compound; symmetry; method; result
SrCaMg2In2; #164; r²SCAN; "interband ε2 (0.5 eV) 37; interband ε2 (0.75 eV) 43; interband ε2 (1 eV) 25; interband ε2 (1.25 eV) 24; interband ε2 (1.5 eV) 21; interband ε2 (2 eV) 17"
Ca2Ni4Ge3P; #99; r²SCAN; "interband ε2 (3 eV) 12; interband ε2 (5 eV) 6.4"
ordered Mg1.5Zn1.5Ag; #47; r²SCAN; "interband ε2 (3 eV) 7.2; interband ε2 (5 eV) 1.7"
Sr2Ag2Sn; #15; r²SCAN; "interband ε2 (3 eV) 7.0; interband ε2 (5 eV) 4.0"
Ta2V3Cu; #194; r²SCAN; "interband ε2 (0.5 eV) 130; interband ε2 (0.75 eV) 69; interband ε2 (1 eV) 57; interband ε2 (1.25 eV) 42; interband ε2 (1.5 eV) 29; interband ε2 (2 eV) 23"
cubic perovskite strontium ferrate(IV); #221; r²SCAN+U; "interband ε2 (0.5 eV) 3.8; interband ε2 (0.75 eV) 4.5; interband ε2 (1 eV) 6.0; interband ε2 (1.25 eV) 7.6; interband ε2 (1.5 eV) 3.8; interband ε2 (2 eV) 4.2"
Sr2CaAu4Zn3; #115; r²SCAN; "interband ε2 (3 eV) 4.7; interband ε2 (5 eV) 4.0"
Sc6IrSn2; P-62m; r²SCAN; "interband ε2 (3 eV) 12; interband ε2 (5 eV) 8.0"
Ca5MgAg6; #71; r²SCAN; "interband ε2 (3 eV) 3.0; interband ε2 (5 eV) 3.0"
Ba3Pt2Au3; #63; r²SCAN; "interband ε2 (3 eV) 10; interband ε2 (5 eV) 4.5"
HfRu6Al5; #71; r²SCAN; "interband ε2 (3 eV) 11; interband ε2 (5 eV) 9.3"
Zr6AgTe2; P-62m; r²SCAN; "interband ε2 (0.5 eV) 60; interband ε2 (0.75 eV) 45; interband ε2 (1 eV) 45; interband ε2 (1.25 eV) 35; interband ε2 (1.5 eV) 27; interband ε2 (2 eV) 21"